First-principles data

tetragonal InFeRh<sub>4</sub>Al<sub>2</sub> (space group #123); LDA (remark: not the ground state; doubtful: it includes the strain energy of another functional's geometry); enthalpy of formation -0.60 eV/atom
orthorhombic Pd<sub>3</sub>Ni<sub>4</sub> (space group #44), ferromagnetic order; HSE06; DOS near E<sub>F</sub> (about ±0.4 eV) 0.326 states/eV per atom; spin polarisation of the electronic states near the Fermi level -37.83 %; maximum spin magnetic moment on a single atom 1.195 μB
WRuCoAl (space group Pmmm); PBEsol+DMFT; maximum long-time d-shell magnetic moment in the paramagnetic phase 0.783 μB; largest instantaneous d-shell magnetic moment 1.538 μB; quasi-particle mass in units of the bare band mass 2.014
monoclinic ordered Ga<sub>0.25</sub>In<sub>0.25</sub>Al<sub>0.5</sub>N (space group #12), -0.75% uniaxial deformation along [001]; PBEsol; strain energy E<sub>s</sub> 0.653 meV atom⁻¹; stress along the uniaxial loading direction (positive for tension) -2.785 GPa
triclinic GaSeS (space group #2); r2SCAN+D3(BJ); enthalpy of formation -0.59 eV/atom
tetragonal RhNi<sub>3</sub>Cu<sub>4</sub> (space group #139), pressure: 10 GPa; PBEsol+DMFT; maximum long-time d-shell magnetic moment in the paramagnetic phase 0.341 μB; largest instantaneous d-shell magnetic moment 1.132 μB; quasi-particle mass in units of the bare band mass 1.795
Mn2SnGe (space group I4mm), +2% biaxial strain in the (001) plane; MACE-MPA-0 (machine-learned potential); strain energy E<sub>s</sub> 1.991 meV atom⁻¹; mean in-plane normal stress in the tension-positive convention 0.948 GPa
trigonal Pb<sub>3</sub>Mg<sub>3</sub>S<sub>2</sub>Se<sub>4</sub> (space group #164); PBEsol; enthalpy of formation -0.88 eV/atom
BaAuNiF6 (space group C2); PBEsol; density ρ 5.625 g/cm³; mean nearest-neighbour distance 2.054 Å; a-axis length 5.938 Å; unit-cell edge length b 9.551 Å; unit cell dimension c 5.286 Å; lattice angle β of the conventional cell 93.30 degrees
cubic Cs<sub>2</sub>ReCl<sub>6</sub> (space group #225); r2SCAN; theoretical energy gap 1.88 eV
tetragonal Yb<sub>2</sub>Eu<sub>2</sub>Bi<sub>2</sub>O (space group #139), (001) plane strained biaxially by +4.5%, remaining dimensions unchanged; PBEsol (remark: 4f moments left out); net magnetic moment μ 2.00 Bohr magnetons per atom
orthorhombic ordered Hf<sub>0.75</sub>Zr<sub>0.25</sub>Se<sub>2</sub> (space group #47); LAK; DOS near E<sub>F</sub> (about ±0.4 eV) 0.243 states/eV per atom
tetragonal ordered CsMg<sub>0.5</sub>Zn<sub>0.5</sub>P (space group #115); PET-OMat-S (machine-learned potential); compression modulus 19 GPa
tetragonal InAl<sub>4</sub>N<sub>2</sub>As<sub>3</sub> (space group #119); HSE06; softest optical mode frequency at q = 0 (negative if unstable) 49.90 cm-1
C8H9NSe (space group P-1), +0.75% biaxial strain in the (001) plane; rVV10; a-axis length 6.085 Å; unit-cell edge length b 7.945 Å; unit cell dimension c 8.555 Å; density ρ 1.679 g/cm³; mean nearest-neighbour distance 1.159 Å; minimum first-shell coordination distance d<sub>min</sub> of N 1.040 Å
ZnHg4SeTe4 (space group Imm2); PET-OMat-S (machine-learned potential); enthalpy of formation -0.22 eV/atom
tetragonal Ir<sub>3</sub>Si (space group #140), under biaxial strain of +4.5% in the (001) plane; PET-OMAD-S (machine-learned potential); strain energy E<sub>s</sub> 67.94 meV atom⁻¹; mean in-plane normal stress in the tension-positive convention 15.13 GPa
tetragonal Nb<sub>3</sub>Ru<sub>4</sub>Pt (space group #139); PBEsol (remark: without LO-TO splitting); highest phonon wavenumber at q = 0 (without LO–TO splitting) 256 cm-1
orthorhombic Ca<sub>2</sub>Ga<sub>2</sub>O<sub>5</sub> (space group #46), +2.4% uniaxial deformation along [010]; HSEsol; strong-absorption edge at α = 10 × 10⁴ cm⁻¹ 5.412 eV; optical reflectance for 589 nm light 9.027 %; optical constant n at 589 nm 1.859; absorption index k at 589 nm 0.000; optical constant n at 193 nm 2.170; absorption index k at 193 nm 0.278
MgHfRh4Zn2 (space group No. 123); PET-MAD-S 1.6 (machine-learned potential); compression modulus 169 GPa
LaNaK2F6 (space group #87), biaxially strained by +0.75% in the (001) plane; HSE06; a-axis length 6.346 Å; unit cell dimension c 9.125 Å; density ρ 3.200 g/cm³; mean nearest-neighbour distance 2.390 Å; minimum first-shell coordination distance d<sub>min</sub> of K 2.775 Å; distance from potassium to the furthest atom in its first coordination sphere 2.775 Å
monoclinic Sc<sub>2</sub>Cu<sub>6</sub>Ge (space group #12), pressure: 9 GPa; rSCAN; DOS near E<sub>F</sub> (about ±0.2 eV) 0.471 states/eV per atom
MgGeO<sub>3</sub> ilmenite, uniaxial strain ∥ [1-100]: -1.5%, transverse dimensions constant; AM05 (remark: doubtful); harmonic average of the effective mass of holes over crystal directions 1.645 m₀
HgPbSe (space group P3m1), on the lattice of HgSnSe; LDA; DOS near E<sub>F</sub> (about ±0.2 eV) 0.198 states/eV per atom; Fermi velocity averaged over the Fermi surface 7.367 10⁵ m/s
orthorhombic AlCoSe<sub>3</sub> (space group #36), constrained to the FeCoSe<sub>3</sub> lattice; PBEsol; DOS near E<sub>F</sub> (about ±0.2 eV) 0.353 states/eV per atom
monoclinic Ba<sub>2</sub>N<sub>6</sub>BrF (space group #6); PET-MAD-S 1.6 (machine-learned potential); compression modulus 36 GPa
monoclinic HCl<sub>3</sub> (space group #11); r2SCAN+D3(BJ); strong-absorption edge at α = 10 × 10⁴ cm⁻¹ 3.664 eV; optical reflectance for 589 nm light 7.873 %; optical constant n at 589 nm 1.780; absorption index k at 589 nm 0.000; optical constant n at 193 nm 1.935; absorption index k at 193 nm 0.070
monoclinic KOsOBr<sub>4</sub> (space group #12); LDA (remark: doubtful: the average over energy may be far from the value at the Fermi level itself, and can even change the other way); DOS near E<sub>F</sub> (about ±0.2 eV) 0.946 states/eV per atom
tetragonal Fe<sub>8</sub>GaN<sub>4</sub> (space group #87); PBEsol; net magnetic moment μ 0.43 Bohr magnetons per atom
NbRhAuZn (space group I-4m2); PET-OMat-S (machine-learned potential); Hill shear modulus 43.22 GPa; Young's modulus (Voigt–Reuss–Hill average) 119.1 GPa; C<sub>11</sub> 183.2 GPa; C<sub>12</sub> 153.1 GPa; C<sub>13</sub> 136.9 GPa; C<sub>33</sub> 259.9 GPa
hexagonal LuIrAl (space group #189), under biaxial strain of -3.6% in the (0001) plane; HSE06; volume 18.2 A^3/atom
monoclinic AgGaSe<sub>2</sub>O<sub>8</sub> (space group #12), +2.4% uniaxial deformation along [001]; PBEsol; theoretical E<sub>g</sub> (direct) 1.001 eV